DFT results

- clean iridium (111) surface, reaction MoF6 → MoF5* + F*, supercell area of 1.02 nm²: r2SCAN+rVV10 (remark: the saddle may be that of another motion) atoms-in-molecules (AIM) charge of the reacting Mo atom at the transition state 2.50 e, atoms-in-molecules (AIM) charge of the reacting F atom at the transition state -0.59 e
- clean tungsten (110) surface, reaction MoCl5 → MoCl4* + Cl* at a full inhibitor layer of acetone (bound by acetone → C3H5O* + ½ H2; 4.7 per nm²), less one molecule per cell,, supercell area of 1.48 nm²: r2SCAN+rVV10 (remark: the inhibitors move aside, over an unknown barrier) atoms-in-molecules (AIM) charge of the reacting Mo atom at the transition state 1.40 e, atoms-in-molecules (AIM) charge of the reacting Cl atom at the transition state -0.60 e
- bare Rh(111), reaction MoO2Cl2 → MoOCl2* + O* at a full inhibitor layer of butanethiol (bound by BuSH → C4H9S* + ½ H2; 7.0 per nm²), less one molecule per cell,, 0.99 nm² cell: r2SCAN+rVV10 (remark: an unconfirmed saddle; r2SCAN+rVV10's magnetism here may be an artefact; the reference layer relaxed to a lower form) atoms-in-molecules (AIM) charge of the reacting Mo atom at the transition state 1.94 e, atoms-in-molecules (AIM) charge of the reacting O atom at the transition state -0.91 e
- Mo(110)-(2×1)-O (0.5 ML, threefold hollow sites), reaction RuCp2 → C10H9Ru* + H* (by C-H scission, with the H going to the surface's O; RuCp2 = bis(cyclopentadienyl)ruthenium), supercell area of 1.12 nm²: r2SCAN+rVV10 atoms-in-molecules (AIM) charge of the reacting Mo atom at the transition state 0.34 e, atoms-in-molecules (AIM) charge of the reacting O atom at the transition state -1.12 e, atoms-in-molecules (AIM) charge of the reacting C atom at the transition state -0.37 e, atoms-in-molecules (AIM) charge of the reacting H atom at the transition state 0.18 e